{"formula": "beta-Si3N4", "case": "vanadium-for-Si substitution, charge -1, spin 1, about Cs symmetry, nucleus: Si with 4 N at 1.69 to 1.75 Å, 3.16 Å from the atom with the most spin, mean of 2 alike", "xc": "r²SCAN on HSE06 geometries", "net spin on the atom (in its Voronoi cell) [electrons]": 0.007}
{"formula": "transition state for conversion of MoOF4 and H2O2 into MoO(OOH)F3 and HF by homogeneous vapor-phase protonolysis", "case": "reaction path with spin multiplicity 1", "xc": "ωB97X-D3(BJ)", "magnitude of the imaginary frequency [cm-1]": 638, "total Hirshfeld charge on the first reactant's atoms [e]": -0.04}
{"formula": "amorphous Hf2Si2O5N2", "case": "reaction Hf-N + H2 → Hf-H + H-N of one molecule with one Hf-N bond, at one 2.22 Å bond picked as typical, with the attacked Hf bonded to 3 O and 4 N, and the leaving N to 4 Hf at angles of 94°, 112° and 113° to the bond", "xc": "rev-vdW-DF2 on r²SCAN+rVV10 geometries", "remark": "barely checked against measurements; a learned potential made the glass; other bonds change too; probably about 0.2 eV too low, to judge by coupled cluster on molecules; the search is unsure in glasses with a metal; the attacked bond doesn't fully break", "activation barrier (from the molecule's lowest state beside the bond) [eV]": 2.09}
{"formula": "amorphous hydrogenated silicon with 10 at.% hydrogen content (simulated as H12Si108)", "case": "reaction Si-Si + CH3OH → Si-OCH3 + H-Si of one molecule with one Si-Si bond, selected typical bond: 2.36 Å, target Si coordination: 4 Si, leaving Si coordination: 4 Si, angles to the bond at the leaving atom: 88°, 102°, 111°", "xc": "PBE0-D3(BJ) on r²SCAN+rVV10 geometries", "remark": "a learned potential made the glass", "computed gap of the cell at Γ (before the molecule comes) [eV]": 2.23, "computed gap of the cell at Γ (with the molecule beside it, before it reacts) [eV]": 2.23, "computed gap of the cell at Γ (in the product) [eV]": 2.17}
{"formula": "amorphous In-Ga-Zn-O (In:Ga:Zn = 5:1:6)", "case": "O atom (bonded to 1 In, 1 Ga and 1 Zn; 3.05 Å from the defect) at an O vacancy (charge 0; the missing O was bonded to 2 In and 1 Ga; nearest metals In at 1.6 Å, Ga at 1.7 Å, In at 2.4 Å, Zn at 3.3 Å and In at 3.6 Å)", "xc": "r2SCAN", "remark": "such values missed their lab check; a learned potential made the glass; it may ionize in a larger cell", "quadrupole coupling C_Q of ¹⁷O [MHz]": 4.31, "field-gradient asymmetry η": 0.65}
{"formula": "wurtzite-type AlN(0001) layer contacted on both sides by grounded RuAl(110) electrodes", "case": "8 cation planes thick, CsCl-type RuAl strained to fit the film, abrupt single-domain model, polarized from bottom to top, with one N moved from the film's outermost layer into the electrode at the top interface, one per 83 Å², neutral cell", "xc": "r²SCAN+rVV10", "remark": "not checked against measurements; the electrode is strained by up to 6.2%; an electrode reconstructed", "distance from the emptied site to the nearest Ru (after relaxation) [Å]": 2.40, "distance from the emptied site to the nearest Al (after relaxation) [Å]": 1.99, "distance from the moved N to the nearest Ru (after relaxation) [Å]": 2.03, "distance from the moved N to the nearest Al (after relaxation) [Å]": 1.88}
{"formula": "h-BN", "sg": "P63/mmc", "case": "C on B's site next to N on B's site, at the measured lattice, charge -1", "xc": "r2SCAN", "remark": "such values missed their lab check, which had only other elements", "initial-state B 1s binding-energy shift from the perfect crystal (one atom 3.7 Å from the defect's centre) [eV]": -1.33, "initial-state B 1s binding-energy shift from the perfect crystal (one atom 3.9 Å from the defect's centre) [eV]": -0.56}
{"formula": "gaseous Hf(NMe2)2(OSiH3)", "case": "name: bis(dimethylamido)(siloxo)hafnium", "xc": "ωB97M-V//ωB97X-D3(BJ)", "remark": "not checked against measurements", "adiabatic ionization energy [eV]": 5.64}
{"formula": "gallium vacancy near the interface of an Al2O3 layer on the Ga-terminated GaAs(001) surface", "case": "9.0 Å into the GaAs from interface 2, the lower cation-terminated (001) face of GaAs against Al2O3, at a site bonded to 4 As, Fermi level at the VBM of GaAs, against α-Ga", "xc": "HISS", "remark": "one site in one model; a hybrid's energy for a metal is a doubtful reference; not checked against measurements", "formation energy (charge -1) [eV]": 4.89, "formation energy (charge -2) [eV]": 5.48, "formation energy (charge -3) [eV]": 6.39}
{"formula": "H:Si0.5Ge0.5(100)-(2×1) with both atoms of every dimer singly H-terminated", "case": "C atom (in C4H10AlO; bonded to H, O and 2 C) of the adsorbed product of the step Si-H* + AlMe2(OiPr) → Si-AlMe(OiPr)* + CH4, adsorption density 0.82 nm⁻²", "xc": "r²SCAN+rVV10", "remark": "one random arrangement of the alloy; the product may have lower forms", "bond length C-H [Å]": 1.11, "bond length C-O [Å]": 1.42, "bond length C-C [Å]": 1.52, "height above the adsorbate-free surface's top heavy atom [Å]": 3.4}
{"formula": "indium zinc oxide (amorphous, 5 In per 1 Zn)", "case": "O atom (bonded to 4 In at 2.18 to 2.28 Å) (the lower in coupling of 2 such), melt-quench model no. 6, without defects", "xc": "HSE06 on r²SCAN geometries", "remark": "such values missed their lab check; a learned potential made the glass", "quadrupole coupling C_Q of ¹⁷O [MHz]": -2.91}
{"formula": "Ru(acac)3(ads) → Ru(CH3C(O)CHC(CH2)O)(acac)2(ads) + H(ads) on acac-precovered Ru(10-15) (1.2 acac/nm²)", "case": "1.69 nm² cell, acac: acetylacetonate", "xc": "rev-vdW-DF2", "C-H distance in the transition state (breaking bond) [Å]": 1.48, "magnitude of the transition state's imaginary frequency (rigid slab) [cm-1]": 995, "net Bader charge on the adsorbate in the transition state [e]": -1.41, "zero-point correction to the forward barrier [eV]": -0.14}
{"formula": "zinc-containing Σ = 3 (110) twist boundary in body-centred cubic Mo", "case": "substitutional (Mo replaced), solute loading 1.19 atoms per nm²", "xc": "r²SCAN + Landauer transport", "remark": "this method missed its lab check on pure metals' clean boundaries; may not be converged", "specific resistance added to the clean boundary's [fΩ m²]": 0.103, "specific resistance [fΩ m²]": 0.863, "mean electron reflection probability [%]": 49.9, "Landauer conductance per area [×10¹⁵ S/m²]": 0.5791}
{"formula": "InGaZnO4 in the amorphous state", "case": "O atom (bonded to 1 In, 1 Ga and 1 Zn; 3.18 Å from the defect) at an O vacancy with one H 4.2 Å away (charge -1; as H on metal; the missing O was bonded to 2 In, 1 Ga and 1 Zn; the metals nearest to the vacant site are In at 1.6 Å, In at 2.0 Å, Zn at 2.2 Å, Ga at 3.3 Å and Ga at 3.4 Å)", "xc": "HSE06 on r²SCAN geometries", "remark": "such values missed their lab check; a learned potential made the glass; metals trap two of the electrons, and in HSE06 such forms are almost never as stable as charge +1", "quadrupole coupling C_Q of ¹⁷O [MHz]": 5.95}
{"formula": "gaseous FeCpEt(CO)2", "case": "name: dicarbonyl(cyclopentadienyl)(ethyl)iron", "xc": "ωB97M-V//ωB97X-D3(BJ)", "remark": "not checked against measurements", "vertical ionization energy [eV]": 7.52, "adiabatic ionization energy [eV]": 7.17, "anion vertical detachment energy [eV]": 0.82}
{"formula": "rocksalt PbSe", "sg": "Fm-3m, No. 225", "case": "Er-for-Pb substitution", "xc": "DD-RSH-CAM + a hydrogenic model with r²SCAN's band mass", "remark": "spin-orbit coupling matters here, and is left out; this method missed its lab check; 4f levels left out", "transition level above valence band (+1/0) [eV]": 0.54, "transition level below conduction band (+1/0) [eV]": 0.00}
{"formula": "o-HfO2", "sg": "Pca2_1, No. 29", "case": "pair made of an O vacancy defect and a Si-for-Hf substitution, charge -1, spin 1/2, on the O site with 3 Hf at a mean 2.10 Å, about C1 symmetry, nucleus: Si with 2 O at 1.74 to 1.75 Å, part of the defect and with the most spin", "xc": "HSE06", "remark": "the electron may be partly the host's own; the isotropic part lacks core polarization", "isotropic ²⁹Si hyperfine coupling a [MHz]": -696, "axial ²⁹Si hyperfine coupling b (A∥ = a + 2b) [MHz]": -60.2}
{"formula": "gas-phase dissociative electron capture by Ti(allyl)Cl3 to the TiCl3⁻ anion + allyl radical", "xc": "CCSD(T)//ωB97X-D3(BJ)", "remark": "not checked against measurements; a large triples correction", "thermochemical threshold energy at 0 K [eV]": 0.07}
{"formula": "Al3O3N in the amorphous state", "case": "one Kr atom, at one cell's bottleneck, in a ring of 6 Al, 3 N and 3 O atoms, centred 1.59 Å from the nearest atom of the undisturbed glass, closest contact Kr to Al 2.43 Å", "xc": "r²SCAN+rVV10", "remark": "not checked against measurements; a learned potential made the glass; bonds of the glass change; one of the path's saddles is unconfirmed, so the barrier may be too low; a lower path may be missing", "barrier to permeation (highest point of the easiest path through the glass, relative to the free gas) [eV]": 6.71, "barrier to diffusion (highest point of the easiest path through the glass, relative to the lowest site) [eV]": 5.12, "zero-point correction to the barrier to permeation [eV]": 0.03}
{"formula": "Ni(EtCp)2 adsorbed on Al-terminated NiAl(100)", "xc": "r²SCAN+rVV10//rev-vdW-DF2", "remark": "the same calculation in rev-vdW-DF2 missed its lab check on binding energies", "harmonic free energy of adsorption at 10 Pa (200 °C) [eV]": -0.58, "harmonic free energy of adsorption at 10 Pa (300 °C) [eV]": -0.25, "harmonic free energy of adsorption at 10 Pa (400 °C) [eV]": 0.08}
{"formula": "hydroxylated wurtzite ZnO(0001), with 5.6 bridging OH per nm²", "case": "surface O atom (bonded to H and Zn, and to Ga of the adsorbate; 0.5 Å above the adsorbate-free surface's top heavy atom) beside the adsorbed product of the step O-GaMe2* + H2O → O-GaMe(OH)* + CH4 (earlier: GaMe3 binds at O-H and loses Me as CH4), coverage 0.92 per nm²", "xc": "PBEsol ΔSCF on r²SCAN+rVV10 geometries", "remark": "its lab check passed, but had no case like this; the slab has an unscreened polarization field; the slab's own field lowers the top's lines by roughly 0.2 eV against the substrate's; the product may have lower forms", "core-level O 1s binding energy (from the vacuum level of the adsorbate-free surface, calibrated to one measured line) [eV]": 534.92, "core-level O 1s binding-energy shift (relative to the substrate's own line) [eV]": 1.40}
{"formula": "H⁺ release in aqueous medium ([Ca(C2H6O7P2)(H2O)5] + H2O ⇄ [Ca(C2H5O7P2)(H2O)6]⁻ + H⁺)", "case": "ligand, in any protonation state: 1-hydroxyethane-1,1-diphosphonate", "xc": "PBE0-D3(BJ)/SMD//B3LYP-D4 with no outer waters and a literature proton hydration energy", "remark": "the same calculation in ωB97M-V/SMD missed its lab check; the method's mean absolute error on like measurements is 4.1 log units", "pKa at 25 °C": 11.0}
{"formula": "Zn/β-Mo2N(001) (single adatom, clean surface)", "xc": "transition-state theory on rev-vdW-DF2", "remark": "the same calculation in r2SCAN+rVV10 missed its lab check on barriers", "rate per path of hopping in the easiest direction (25 °C) [s⁻¹]": 350, "rate per path of hopping in the easiest direction (100 °C) [s⁻¹]": 52000, "rate per path of hopping in the easiest direction (250 °C) [s⁻¹]": 1.5e+07, "rate per path of hopping in the easiest direction (400 °C) [s⁻¹]": 3.7e+08}
{"formula": "amorphous In-Ga-Zn-O (In:Ga:Zn = 2:1:2)", "case": "O atom (bonded to 2 Ga and 1 Zn; 3.21 Å from the defect) at an O vacancy holding one H (charge -1; as H on metal; the missing O was bonded to 1 In, 1 Ga and 1 Zn; nearest metals Ga at 1.5 Å, Zn at 1.9 Å, In at 2.0 Å, Zn at 3.4 Å and Zn at 3.7 Å)", "xc": "HSE06 on r²SCAN geometries", "remark": "such values missed their lab check; a learned potential made the glass; it may ionize in a larger cell; metals trap two of the electrons, and in HSE06 such forms are almost never as stable as charge +1; the sign means little, as η is near 1", "quadrupole coupling C_Q of ¹⁷O [MHz]": -4.36}
{"formula": "the aqueous oxidation of the Si-H bond of SiH2(SiH3)-H (a cluster model of silicon) by H2SO5", "case": "3 further explicit waters, etchant at 1 mol/L, its parts already together, one-step oxidation", "xc": "r²SCAN-D4/SMD//B3LYP-D4", "remark": "this method missed its lab check", "Gibbs energy of the reactant complex relative to the separated reactants (25 °C) [kJ/mol]": 32.0, "Gibbs energy of the transition state relative to the separated reactants (Si-O forms, H-O forms, Si-H breaks, O-O breaks and H transfer, 25 °C) [kJ/mol]": 77.5, "Gibbs energy of the product complex relative to the separated reactants (25 °C) [kJ/mol]": -393.3}
{"formula": "Au1 Sn1", "sg": "P6_3/mmc, No. 194", "case": "cleavage on the (0001) plane, NiAs prototype, cleavage through the 1.40 Å interlayer gap, complementary Sn and Au terminations", "xc": "r2SCAN", "rigid separation energy (at a rigid opening of 0.15 Å) [J/m²]": 0.050, "rigid separation energy (at a rigid opening of 0.3 Å) [J/m²]": 0.173, "rigid separation energy (at a rigid opening of 0.45 Å) [J/m²]": 0.331, "rigid separation energy (at a rigid opening of 0.6 Å) [J/m²]": 0.505, "rigid separation energy (at a rigid opening of 0.8 Å) [J/m²]": 0.748, "rigid separation energy (at a rigid opening of 1.05 Å) [J/m²]": 1.005}
{"formula": "anatase-phase TiO2 in which 1 In and 1 Ta replace Ti atoms in a cell of 16 formula units", "case": "lowest-energy configuration found, zero stress, space group Pm", "xc": "DD-PBE0 on r²SCAN+rVV10 geometries", "remark": "not checked against measurements", "computed band gap [eV]": 3.58}
{"formula": "bare Ag(111) surface", "case": "ordered monolayer of the phosphonic acid C6H7O3P (R-PO(OH)2 → RPO3* + H2, R = phenyl)", "xc": "rev-vdW-DF2", "remark": "not checked against measurements; a small difference, which magnifies errors", "reaction energy per added molecule (on going from 3.47 to 3.97 per nm², negative if favourable) [eV]": 1.4, "reaction energy per added molecule (on going from 3.97 to 4.63 per nm², negative if favourable) [eV]": 0.4}
{"formula": "Ir(111)/Ru(0001) (coherent interface, interfacial solute: W)", "case": "A = 0.77 nm² per solute, coincidence lattice of 1:1 surface meshes, azimuthal rotation 0°, Ru strained by 0.5% and 0.5%", "xc": "RPBE", "remark": "the same calculation in r2SCAN missed its lab check; an idealized interface, with no sites tried inside the Ru; the conductor would break within itself first", "Rice-Wang change in the work of separation per solute atom (negative if embrittling) (solute on the Ru fracture surface) [eV]": 2.57}
{"formula": "clean (100) surface of silicon with buckled dimers in a p(2×2) arrangement", "case": "one impact of a neutral 25 eV Xe atom, incidence: normal, aim offset: 0.1 Å from the highest Si, impact parameters: 0.10 Å (Si, top) and 1.82 Å (Si, 1.4 Å below top), slab: 0 K, depth origin: highest host atom (negative = above)", "xc": "r²SCAN molecular dynamics", "remark": "one trajectory, not a mean", "gain in potential energy (at 59.4 fs) [eV]": 3.56, "gain in potential energy (at 75.9 fs) [eV]": 7.64, "gain in potential energy (at 153.5 fs) [eV]": 17.08, "gain in potential energy (at 278.4 fs) [eV]": 15.39, "gain in potential energy (at 422.4 fs) [eV]": 12.00, "gain in potential energy (at 509.4 fs) [eV]": 10.35}
{"formula": "SiO2(101) (α-cristobalite, 4.9 single silanols/nm²)", "case": "reaction O-Sn(OMe)3* + H2O → O-Sn(OH)(OMe)2* + MeOH (co-reactant's ligand exchange; following O-H* + Sn(OMe)4 → O-Sn(OMe)3* + MeOH; the grafted Sn is bonded to one O and one OH of the surface), cell area 1.63 nm²", "xc": "r²SCAN+rVV10", "remark": "charges from the smooth valence density", "Bader charge of the reacting Sn atom at the transition state [e]": 2.55, "Bader charge of the reacting H atom at the transition state [e]": 0.63}
{"formula": "Al(N(CH3)2)3 adsorbed on Al-terminated RuAl(100) precovered with 6.2 CO per nm²", "case": "1.61 nm² cell", "xc": "rev-vdW-DF2", "remark": "this method missed its lab check on clean surfaces; an adsorbed state may be short-lived", "adsorption energy (negative if bound) [eV]": -0.69}